DFT results

4H-SiC, Ga_Si-C_i complex, 4H polytype, charge 0, spin 1/2, on the quasi-cubic site of Si, about Cs symmetry, nucleus: C with 1 C at 1.28 Å, 2 Si at 1.80 to 1.97 Å and 1 Ga at 2.20 Å, part of the defect and with the most spin, mean of 2 alike by HSE06 -> principal ¹³C hyperfine value (smallest in size) 60.8 MHz, principal ¹³C hyperfine value (middle in size) 61.7 MHz, principal ¹³C hyperfine value (largest in size) 148 MHz, core-polarization part of the isotropic ¹³C hyperfine coupling -29.2 MHz